Simulation summary

## amorphous InGaZnO4, Ga atom (bonded to 4 O; 2.90 Å from the defect) at an O vacancy holding one H (charge +1; as H on metal; the missing O was bonded to 2 Ga and 1 Zn; nearest metals Ga at 1.8 Å, Zn at 1.8 Å, Ga at 2.9 Å, Zn at 3.8 Å and Ga at 3.9 Å)
r2SCAN meta-GGA results
remark: such values missed their lab check; a learned potential made the glass
⁷¹Ga QCC (C_Q): 28.7 MHz
EFG asymmetry parameter η: 0.74